Calculated properties

crystal & symmetry & system & functional & remark & ionisation energy [eV] \\
\hline
Ca$_2$BiF (001) & #14 & 10.3 Å film & r2SCAN+D3(BJ)-ATM & - & 4.24 \\
BeZn$_3$SeTe$_3$ (010) & #8 & 8.3 Å film & PBEsol+D3(BJ) & - & 5.42 \\
ordered CdS$_{0.2}$Se$_{0.8}$ (100) & #82 & 19.1 Å film & hybrid DFT (HSE06) & - & 6.16 \\
La$_2$LuScO$_6$ (11-20) & #156 & 7.4 Å film & hybrid DFT (HSE06) & - & 5.00 \\
LiInSi$_2$O$_6$ (001) & #15 & 7.6 Å film & HSE12 & - & 7.40 \\
CsZnBr$_3$ (001) & #12 & 5.8 Å film & HSEsol & - & 7.35 \\
HgZn$_2$S$_3$ (11-20) & #156 & 7.8 Å film & hybrid DFT (HSE06) & - & 6.54 \\
diamond cubic Si (311) & #227 & 6.6 Å film, hydrogen-capped & HISS & - & 5.96 \\
BaHfP2 & R-3m & (11-20) surface, 7.8 Å film & DFT (PBEsol) & - & 3.39 \\
Sc$_2$SbS (11-20) & #160 & 7.4 Å film & hybrid DFT (HSE06) & - & 3.92 \\
AuTlBr$_4$ & #12 & freestanding sheet, 1 layer & HISS+SOC & - & 7.48 \\
MgPbSe2 & R3m & (11-20) surface, 10.0 Å film & r2SCAN+rVV10 & - & 5.06 \\
Na$_2$MgSnSe$_4$ (100) & #82 & 10.3 Å film & hybrid DFT (HSE06) & - & 6.49 \\
ordered InSe$_{0.75}$S$_{0.25}$ & - & substitutional As on the Se site (AsSe) (site 3 of 3) in a sheet, 1 in 12 & HISS & doubtful & 6.66 \\
GaAl4P2As3 & I-4m2 & (100) surface, 4.0 Å film & GAM & - & 5.49 \\
Hf$_3$S$_2$Se$_3$Te & #8 & freestanding sheet, 1 layer & optB86b-vdW & - & 5.21 \\
Sn2SSe3 & P2/m & sheet, 2 layers & DFT-LDA & - & 6.22 \\
ordered Ba$_{0.5}$Ca$_{0.5}$Te$_2$ (100) & #125 & 6.9 Å film & N12 & - & 4.72 \\
YAsS4 & P-1 & sheet, 1 layer & HLE17 & - & 8.28 \\
alpha-Mg$_2$C$_3$ (001) & - & 3.7 Å film & AM05 & - & 3.63 \\
ilmenite-type ZnTiO$_3$ (10-11) & - & 8.4 Å film & hybrid DFT (HSE06) & - & 7.73 \\
Bi$_3$AsS$_3$ (010) & #11 & 10.3 Å film & hybrid DFT (HSE06) & - & 4.88 \\
BaIrO5 & P-1 & (001) surface, 13.2 Å film & hybrid DFT (HSE06) & - & 5.34 \\
YTlGeBr$_6$ & - & slab model of the (11-20) surface, about 14 Å thick (on the ordered crystal's own axes), with I for the outermost Br & DFT (r2SCAN) & - & 6.72 \\